DFT results

| compound | case | method | remark | initial-state oxygen 1s core-electron binding energy minus its mean value in the film without defects [eV] | initial-state O 1s core-level binding energy shift relative to the same atom in the defect-free structure [eV] |
|---|---|---|---|---|---|
| reduced-density amorphous InGaZnO4 (ρ = 5.24 g cm⁻³) | O atom (bonded to 1 In, 1 Ga and 1 Zn; 3.32 Å from the defect) at an O vacancy holding one H (charge -1; as H on metal; the missing O was bonded to 2 Ga and 1 Zn; nearest metals Ga at 1.8 Å, Ga at 1.9 Å, Zn at 2.4 Å, Zn at 3.1 Å and Zn at 3.3 Å) | r2SCAN | not checked against measurements; a learned potential made the glass; metals trap two of the electrons, and in HSE06 such forms are almost never as stable as charge +1; without the cell's charged background, about 0.2 eV higher per unit of positive charge; with the core hole its sign may differ | -0.20 | -0.11 |